Within SOGGA11, MoNi3 [Pmmn] (+2.4% biaxial strain in the (010) plane) is found to have a calculated band-gap energy of 0.00 eV. Within hybrid DFT (HSE06), BaAgAlF6 [P312] is found to have an E<sub>onset</sub> (α = 10 μm⁻¹) of 8.294 eV, a reflectance R at λ = 589 nm of 3.168 %, an index of refraction n for 589 nm light of 1.433, an imaginary refractive index (589 nm) of 0.000, an index of refraction n for 193 nm light of 1.537 and an imaginary refractive index (193 nm) of 0.015. C4H4TlI3N2 [P-1] was studied in optPBE-vdW, where its calculated band-gap energy equals 1.83 eV. triclinic C<sub>3</sub>H<sub>6</sub>N<sub>10</sub>O<sub>3</sub> [P1] (pressurized to 8 GPa) was studied in r2SCAN+rVV10, where its hole eff. mass (directional harmonic avg.) equals 1.754 m_0. Ca4Bi3SbO14 [C2/m] was studied in DFT (PBEsol), where its ΔE<sub>f</sub> equals -1.90 eV per atom. Mg3Si2GeP6 [C2] was studied in LAK, where its calculated band-gap energy equals 1.22 eV. Within DFT (r2SCAN), hexagonal tungsten digermanide (WGe<sub>2</sub>) [P6<sub>2</sub>22] is found to have a density of states N(E) averaged over approximately E<sub>F</sub> ± 0.2 eV of 0.221 states/eV per atom. rhombohedral Al<sub>2</sub>Cu<sub>3</sub>Pt<sub>2</sub> [R3m] was studied in EAM (force field) (remark: doubtful: it relaxed to a cell whose proportions differ from the given one's by over 8%), where its mean atomic volume equals 13.7 Å³/atom. monoclinic C<sub>4</sub>H<sub>4</sub>N<sub>6</sub>Te<sub>5</sub> [P2<sub>1</sub>/c] was studied in r2SCAN+D4, where its calculated band-gap energy equals 0.69 eV. tetragonal Pd<sub>5</sub>Pt<sub>2</sub>Co [I4/mmm] (ferromagnetic configuration) was studied in PBEsol+SOC, where its density of states N(E) averaged over approximately E<sub>F</sub> ± 0.4 eV equals 1.441 states/eV per atom, its largest single-site spin moment (m<sub>max</sub>) equals 2.132 μ_B and its maximum magnitude of the site-projected orbital moment equals 0.148 μ_B. Within DFT (r2SCAN), tetragonal ordered In<sub>0.5</sub>Al<sub>0.5</sub>N [P-4m2] (pressurized to 2 GPa) is found to have an electron band mass of 0.19 m_0. cubic Mg<sub>3</sub>Tm [Pm-3m] was studied in rMS-RPBEl (remark: doubtful: the run may have ended in a false, metastable or unconverged electronic or spin state), where its magnetic moment per atom equals 0.30 μB/atom. Within SCAN, tetragonal dinickel phosphide (Ni<sub>2</sub>P) [I4/mcm] is found to have a density of states N(E) averaged over approximately E<sub>F</sub> ± 0.4 eV of 0.559 states/eV per atom. TaB12 [Fm-3m] was studied in BEEF-vdW, where its bulk modulus K equals 244 GPa. Ca2Al2S5 [P-3m1] was studied in rev-vdW-DF2, where its mean atomic volume equals 22.4 Å³/atom. B2 plutonium monosulfide was studied in SevenNet-0 (machine-learned potential) (remark: without LO-TO splitting), where its top zone-centre optical mode equals 155 cm⁻¹.